SiF2N(CH3)2/Ti5Si3(0001) with mixed Si/Ti termination by rev-vdW-DF2 (remark: the program warned about an electronic state) → d(N_ads–Ti_surf), shortest 2.30 Å, d(Si_ads–Ti_surf), shortest 2.60 Å, d(F_ads–Ti_surf), shortest 2.32 Å, largest C-N bond length inside the adsorbate 1.49 Å, intra-adsorbate N–Si bond length 1.80 Å, largest Si-F bond length inside the adsorbate 1.68 Å